DFT results

r²SCAN run on La(SH)3 in P63/m finished: mean phonon frequency (La) = 108 cm-1, mean phonon frequency (H) = 1155 cm-1, mean phonon frequency (S) = 200 cm-1
r2SCAN+U run on Ca2MnRhO6 in #11 finished: mean phonon frequency (Ca) = 221 cm-1, mean phonon frequency (Mn) = 292 cm-1, mean phonon frequency (Rh) = 247 cm-1, mean phonon frequency (O) = 405 cm-1
r²SCAN run on MgCu2-type YNi2 finished: mean phonon frequency (Y) = 138 cm-1, mean phonon frequency (Ni) = 172 cm-1
r²SCAN run on MgZn2F6 in #162 finished: mean phonon frequency (Mg) = 322 cm-1, mean phonon frequency (Zn) = 191 cm-1, mean phonon frequency (F) = 300 cm-1